Q: What does rVV10 give for a sheet of NbV3Te8 in R-3m (1 layer)?
A: The magnetic moment is 0.28 μB/atom.

Task: estimate the TM result for monoclinic MnPd₂Al₄ in C2/m, No. 12.
Answer: magnetic moment 0.39 μB/atom

Q: What does hybrid DFT (HSE06) give for a (001) film of MnAl2Ge (about 8 Å thick (on the ordered crystal's own axes), with Tl for the outermost Al)?
A: The magnetic moment is 0.86 μB/atom.

Task: estimate the DFT (r2SCAN) result for the (110) surface plane of cubic Ti₂CrCo in Fm3̄m, No. 225 (6.3 Å slab) (remark: doubtful).
Answer: magnetic moment 0.62 μB/atom

Task: estimate the DFT (r2SCAN) result for the (001) surface plane of monoclinic MnNi₃Ga in C2/c, No. 15 (8.2 Å slab).
Answer: magnetic moment 1.02 μB/atom

Task: estimate the hybrid DFT (HSE06) result for the (11-20) surface of BaOsF6 in R-3m (3.8 Å film).
Answer: magnetic moment 0.25 μB/atom

Task: estimate the DFT-PBEsol result for the (100) surface of LuCoH3 in Cmcm (5.3 Å film).
Answer: magnetic moment 0.10 μB/atom

Task: estimate the HSE12s result for the (110) surface plane of cubic MnAl (manganese aluminum) in Pm3̄m, No. 221 (14.4 Å slab).
Answer: magnetic moment 1.94 μB/atom

Q: What does LDA+SOC give for rhombohedral VSe₂ (vanadium diselenide) in R3m, No. 160?
A: The magnetic moment is 0.24 μB/atom.

Q: What does DFT-PBEsol give for TiAu5Zn4 in P4/mmm (remark: doubtful: two programs disagree under PBEsol)?
A: The magnetic moment is 0.08 μB/atom.

Q: What does hybrid DFT (HSE06) give for NbNiSi2 in P4/nmm?
A: The magnetic moment is 0.18 μB/atom.

Task: estimate the hybrid DFT (HSE06) result for tetragonal LuCrO₄ in I4₁/amd, No. 141.
Answer: magnetic moment 0.17 μB/atom